Simulation summary

| Compound | Space group | Case | Theory | Result |
|---|---|---|---|---|
| ordered W0.5Mo0.5GeSi(010) surface | #65 | thickness t = 16.2 Å | DFT-PBE | mean distance to the nearest neighbour 2.602 Å; distance between the film's outermost nuclei 15.37 Å; shortest distance between two atoms 2.418 Å |
| ordered Al0.125In0.375Ga0.5Sb | #8 | - | DFT-PBEsol | energy of mixing from InGaSb2 and AlGaSb2 in the Cm structure 3.840 meV/atom |
| Ga1 In2 P3(100) surface | #119 | thickness t = 8.1 Å | RPBE | ionization energy 5.1 eV |
| C1 Hf1 N1 Zr1(11-20) surface | #156 | thickness t = 8.0 Å | DFT-PBE | work function 3.5 eV |